Calculated properties

| Formula | Symmetry | System | Theory | Remark | Result |
|---|---|---|---|---|---|
| Ge(110):H (1 H per top Ge) | - | etch step (*Ge)(*GeH)2GeH + HF(g) → (*Ge)(*GeH)2GeF + H2(g) (HF replacing H), simulation cell of 1.36 nm² | rev-vdW-DF2//r2SCAN+rVV10 | not checked against measurements | adsorption energy before reaction (negative if bound) -0.14 eV; reaction energy (from the separated reactants to the separated products) -0.44 eV; reaction energy (from the separated reactants to the adsorbed products, before desorption) -0.50 eV; desorption energy of the gaseous product 0.06 eV |
| reaction IrH(CO)4(g) → Ir(s) + 4 CO(g) + 1/2 H2(g) | - | - | rev-vdW-DF2 | this method missed its lab check, putting depositions too far uphill | electronic reaction energy 2.59 eV; reaction free energy with each gas at 1 bar (200 °C) 0.12 eV; reaction free energy with each gas at 1 bar (300 °C) -0.35 eV; reaction free energy with each gas at 1 bar (400 °C) -0.81 eV |
| the gas-phase reaction GeCl3(OPh) → GeCl3 + OPh | - | - | r2SCAN-D4//PBE0-D3(BJ) | not checked against measurements | bond dissociation enthalpy at 298 K 253.1 kJ/mol |
| corundum (alumina) | - | P_O center, charge state +5, off-site P (interstitial–vacancy-like), free-carrier scattering neglected, defect concentration 1×10²⁰ cm⁻³ | PBEsol (partly with r2SCAN force constants) + T-matrix and Boltzmann transport | the same calculation in r2SCAN missed its lab check on dopants that give free carriers; the defect's scattering is probably a little low | lattice thermal conductivity at 300 K (perpendicular to c) 21.9 W/(m K); lattice thermal conductivity at 300 K (along c) 22.3 W/(m K) |
| F-for-O substitution in a monoclinic HfO2(010) stack with TiN(001) electrodes on both sides | - | interface #1, 2.1 Å from the electrode's outermost atomic layer, first shell of 3 Hf and 1 Ti, 9.4×10¹³/cm² | LAK | one site in one model; includes another atom's leaving its site; includes a wider rearrangement of the stack; not checked against measurements | formation energy at the electrode's Fermi level (against F2 molecules and O2 molecules) -0.61 eV |
| the gas-phase addition RuOF4 + CH3OH → Ru(CH3O)(OH)F4 | - | - | PBE0-D3(BJ)//ωB97X-D3(BJ) | not checked against measurements; spin-contaminated | activation enthalpy at 298 K (from separated reactants, triplet path) 69.0 kJ/mol |
| dissociation of adsorbed CH3CCH into adsorbed CH3CC and H on the Al/Ir-terminated IrAl(110) surface | - | - | RPBE//rev-vdW-DF2 | not checked against measurements | reaction energy (each species adsorbed separately) 0.53 eV |
| BN | F-43m | C on B's site next to C on B's site, charge +1, Cs symmetry, atom: the defect's C with the longer distance to its nearest N, with 3 N as neighbours | RPBE at r2SCAN's lattice | - | single-atom (Einstein) wavenumber (stiffest axis, with all other atoms held) 1007 cm-1 |
| decomposition of the MoH adsorbate to Mo and H adatoms on molybdenum (110) | - | - | RPBE//rev-vdW-DF2 | - | activation barrier from the adsorbed reactant 0.15 eV |
| amorphous HfO2 film surface with an areal OH density of 6.7/nm² | - | (diethylamino)trimethylsilane adsorbed, surface cell area 1.19 nm², p = 10 Pa | transition-state theory on r2SCAN+rVV10 | not checked against measurements; one patch of a glass that a learned potential made | log10 of the equilibrium fractional coverage by the intact molecule, ignoring reactions (250 °C) -5.3 |
| gas-phase ion-pair formation e⁻ + W(iPr)Cl5 → W(iPr)Cl4⁺ + Cl⁻ + e⁻ | - | - | B2GP-PLYP-D3(BJ)//ωB97X-D3(BJ) | not checked against measurements; a ground state's spin is unsure | thermochemical threshold energy at 0 K 6.39 eV |
| tantalum | Im-3m, no. 229 | Li_Ta at the (112) CTB, after a lateral shift from the ideal structure | PBEsol on r2SCAN geometries | not checked against measurements; the reference site may not be converged | segregation energy (on the site nearest the fault plane, negative if bound) -0.097 eV; segregation energy (on the lowest site near the fault, negative if bound) -0.178 eV |
| amorphous ZrO2/amorphous Al2O3 heterostructure | - | Zr atom (bonded to 7 O at 2.08 to 2.40 Å; 6.0 Å into the amorphous ZrO2 from the interface) in a stack | HSE06 ΔSCF | atoms' shifts narrowly missed their lab check; one small model of the interface | core-level Zr 3d binding-energy shift (relative to the mean line inside the amorphous ZrO2) -0.08 eV |
| amorphous MoO3 with an OH density of 4.1 nm⁻², as a model of native Mo oxide | - | HfCl4 adsorbed on a full inhibitor layer of 3-hexyne (bound by hexyne + H* → C6H11*; 2.7 per nm²), less one molecule per cell,, surface cell area 1.46 nm², p = 10 Pa | transition-state theory on optB88-vdW//r2SCAN+rVV10 | not checked against measurements; one patch of a glass that a learned potential made; with estimated vibrations | log10 of the equilibrium fractional coverage by the intact molecule, ignoring reactions (250 °C) -3.0 |
| gaseous InMe(NMe3) | - | name: methyl(trimethylamine)indium | ωB97M-V without VV10//ωB97X-D3(BJ) | - | dipole moment 3.44 D |
| am-SiO2 with a surface OH concentration of 4.1 per nm² | - | C atom (in C3H8HfN; bonded to 3 H and C) of the adsorbed product of the step O-H* + (O)2Hf(NEtMe)2* → (O)3Hf(NEtMe)* + HNEtMe (earlier: Hf(NEtMe)4 binds at O-H and loses NEtMe as HNEtMe, then the grafted group loses NEtMe as HNEtMe to another O-H), adsorbate coverage of 0.69 per nm² | PBEsol ΔSCF on r2SCAN+rVV10 geometries | its lab check passed, but had no case like this; one small patch, and a learned potential made the glass; the surface is metastable, as it has a lower form; the product may have lower forms | core-level C 1s binding energy (from the vacuum level of the adsorbate-free surface, calibrated to one measured line) 290.44 eV |
| H-covered 2×2 In0.5Ga0.5P(001) surface | - | reaction Mg(C5H5)2(g) + H* → MgC5H5* + C5H6(g) (exchange with a surface group; the molecule's C atom bonds to the surface group's H atom, and the rest of the molecule stays on the surface) at a surface P atom, one H atom per surface dimer, 1.28 nm² supercell | transition-state theory on ωB97M-V//r2SCAN+rVV10 | not checked against measurements; one random arrangement of the alloy; the products lie above the transition state | log10 of the rate constant of crossing the barrier in s⁻¹ (from the adsorbed state, 400 °C) 5.2; log10 of the rate constant of crossing the barrier in s⁻¹ (from the adsorbed state, 550 °C) 6.6; log10 of the rate constant of crossing the barrier in s⁻¹ (from the adsorbed state, 700 °C) 7.6 |
| 3C-silicon carbide | - | O_C-V_Si complex, 3C polytype, charge -1, spin 1/2, about Cs symmetry, nucleus: Si with 4 C at 1.83 to 1.91 Å, 1.83 Å from the atom with the most spin | PBEsol on HSE06 geometries | not a gapped ground state in this method; the isotropic part lacks core polarization | isotropic ²⁹Si hyperfine coupling a 21.6 MHz; axial ²⁹Si hyperfine coupling b (A∥ = a + 2b) 0.36 MHz |
| ZB indium phosphide | - | Re_In center | DD-RSH-CAM | a charge may not be stable | highest stable charge 2 e |
| one Na atom on freestanding graphene with a single C vacancy surrounded by 3 substitutional N atoms in place of its rim atoms | - | transition state for permeation through the layer | r2SCAN+rVV10 | - | distance from the sheet's mid-plane 0.01 Å; Bader charge of Na 0.83 e; Hirshfeld moment of Na 0.00 μB; net spin moment 0 μB; shortest Na-N distance 1.88 Å; shortest Na-C distance 2.34 Å |
| wz-GaN with a cation-site Fe concentration of 25% | - | unstressed, disorder represented by a single Ga36Fe12N48 quasirandom cell | r²SCAN | the same calculation in HSE06 missed its lab check; an electronic state is unsure | calculated band gap (counting any defect levels) 0.5 eV |
| Si(100)-(2×1), with one H on each dimer atom, after adsorbing 3.4 HF per nm² | - | reaction HF(g) → HF(surface, split or whole), 1.18 nm² cell | rev-vdW-DF2//r2SCAN+rVV10 | r2SCAN+rVV10 missed its lab check on metals; a rebuilt layer, which a real surface needn't reach | mean reaction energy (from zero up to this coverage) -1.24 eV; mean reaction energy (from 2.5 per nm² up to this coverage) -1.27 eV |
| wurtzite AlN with Ca on 8.33% of the cation sites and Si on 8.33% of the cation sites | - | (0001) film at -1% biaxial strain, one quasi-random Al40Ca4Si4N48 cell | r²SCAN | not checked against measurements | longitudinal sound speed along c at open circuit 10.67 km/s |
| gaseous SnI4⁺ | - | doublet, cation of: tin tetraiodide | ωB97X-D3(BJ) | - | zero-point energy 0.074 eV; lowest harmonic wavenumber 39 cm-1; highest harmonic wavenumber 281 cm-1 |
| gas-phase dissociative electron attachment e⁻ + Hf(NH2)(NMe2)2 → Hf(NMe2)2⁻ + NH2 | - | - | PBE0-D3(BJ)//ωB97X-D3(BJ) | not checked against measurements | thermochemical threshold energy at 0 K 4.24 eV |
| reaction HNSi(g) → NH(g) + Si(g) | - | parent molecule: iminosilylene | ωB97M-V//ωB97X-D3(BJ) | not checked against measurements | bond dissociation energy at 0 K 6.60 eV |
| nickel monosilicide | Pnma, no. 62 | suspended (001)-oriented film, 1.67 nm in thickness,, 24 atomic layers thick, terminated on each side by Si 0.59 Å above the next Ni plane before relaxation, current in the [010] direction at 300 K | PBEsol on rescaled r2SCAN geometries | not checked against measurements; a slightly lower magnetic state may exist | ballistic conductance per width (Fermi level shifted by -0.2 eV) 10.3 G₀/nm; ballistic conductance per width (Fermi level shifted by -0.1 eV) 10.7 G₀/nm; ballistic conductance per width (Fermi level shifted by +0.1 eV) 11.5 G₀/nm; ballistic conductance per width (Fermi level shifted by +0.2 eV) 11.1 G₀/nm |
| gas-phase reaction SnMe3(nBu) → SnHMe3 + C4H8 | - | C4H8: 1-butene | ωB97M-V//PBE0-D3(BJ) | not checked against measurements | reaction enthalpy at 298 K 99.3 kJ/mol; Gibbs energy of reaction at 298 K and 1 bar 52 kJ/mol; Gibbs energy of reaction at 500 K and 1 bar 17 kJ/mol; Gibbs energy of reaction at 700 K and 1 bar -19 kJ/mol |
| (110)-oriented NiF2 surface | - | reaction Ni* + 2 F* + 2 HCl(g) → Ni vacancy + NiCl2(g) + 2 HF(g) at a top Ni atom (originally bonded to 5 F), surface area of 1.20 nm² per cell | HSE06-D3(BJ)//r2SCAN+rVV10 | r2SCAN+rVV10 missed its lab check on which materials etch | overall reaction energy per atom removed 3.96 eV |
| S substituting for Co at the coincidence interface of Si-terminated CoSi2(111) with two sheets of graphene | - | interfacial area of 1.10 nm² per solute, 3:7 surface-cell matching, rotated 10.9°, strains of 0.1% and 0.1% applied to the graphene | RPBE+D4 | the same calculation in r2SCAN missed its lab check; an idealized interface, with no sites tried inside the graphene | Rice-Wang change in the work of separation per solute atom (negative if embrittling) (solute on the CoSi2 fracture surface) -0.39 eV |
| bare TiN(100) versus amorphous SiO2 with 4.1 OH per nm² | - | initial uptake of bis(cyclopentadienyl)dihydridomolybdenum after the inhibitor acetylacetone (enol) (100 Pa; a full layer wherever it stays), precursor at 10 Pa | transition-state theory on rev-vdW-DF2//r2SCAN+rVV10 (no better than guessing on published processes) | this method missed its lab check on sticking probabilities; first steps on ideal surfaces, not a film's selectivity; one patch of a glass that a learned potential made; the limits are for a further step that takes 1 s or no time; the slab has a lower form; this approach missed its lab check on selectivity; uptake on SiO2 may be too high; uptake on TiN(100) may be too low | lower limit of log10 of the uptake rate on TiN(100) over that on SiO2 (150 °C) -58.9; lower limit of log10 of the uptake rate on TiN(100) over that on SiO2 (250 °C) -47.7; upper limit of log10 of the uptake rate on TiN(100) over that on SiO2 (150 °C) -55.9; upper limit of log10 of the uptake rate on TiN(100) over that on SiO2 (250 °C) -45.3 |
| MgO | Fm-3m | N on O's site, charge +2, spin 1/2, about C2v symmetry, nucleus: O with 1 N at 1.46 Å and 4 Mg at 1.98 to 2.29 Å, 1.46 Å from the atom with the most spin | r2SCAN on HSE06 geometries | this charge is never the stable one; in a test radical the isotropic part was over 25% off the all-electron value | isotropic ¹⁷O hyperfine coupling a -21.8 MHz; axial ¹⁷O hyperfine coupling b (A∥ = a + 2b) -22.8 MHz |